DFT results

## oxygen vacancy near the a-Al2O3/a-InGaZn4O7 interface, z = 0.7 Å into a-Al2O3 (z = 0 at interface 1), bonding neighbors: 2 Al, 1 Zn
hybrid DFT (HSE06) results
remark: one site in one model; this method missed its lab check
isotropic HFCC (67Zn) of the atom with the largest spin population, charge state +1: 460.0 MHz

## elementary step Ta(C2H5)(CH3)3Cl* + * → Ta(C2H4)(CH3)3Cl* + H* on Al3Ta(110) with Al termination
r2SCAN+rVV10//rev-vdW-DF2 results
remark: this method puts whole depositions too far uphill
ΔrE for separately adsorbed species: 0.44 eV